Computed values

Crystal & Case & Functional & Remark & Lower bound on log10(r$_{uptake}$ on Ru(0001) / r$_{uptake}$ on InGaZnO$_4$) at 150 °C & Lower bound on log10(r$_{uptake}$ on Ru(0001) / r$_{uptake}$ on InGaZnO$_4$) at 250 °C & Lower bound on log10(r$_{uptake}$ on Ru(0001) / r$_{uptake}$ on InGaZnO$_4$) at 350 °C & Maximum log10 ratio of uptake rates, Ru(0001) over InGaZnO$_4$, at 150 °C (upper bound) & Maximum log10 ratio of uptake rates, Ru(0001) over InGaZnO$_4$, at 250 °C (upper bound) & Maximum log10 ratio of uptake rates, Ru(0001) over InGaZnO$_4$, at 350 °C (upper bound) \\
\hline
clean ruthenium (0001) versus OH-terminated amorphous InGaZnO$_4$ (6.9 OH/nm²) & initial uptake of RuO4 with no inhibitor, p$_{precursor}$ = 10 Pa & transition-state theory on optB88-vdW//r2SCAN+rVV10 (no better than guessing on published processes) & r2SCAN+rVV10 missed its lab check on sticking probabilities; first steps on ideal surfaces, not a film's selectivity; one patch of a glass that a learned potential made; the limits are for a further step that takes 1 s or no time; the slab has a lower form; this approach missed its lab check on selectivity; uptake on Ru(0001) may be too high & 8.4 & 7.6 & 7.0 & 14.7 & 12.9 & 13.1 \\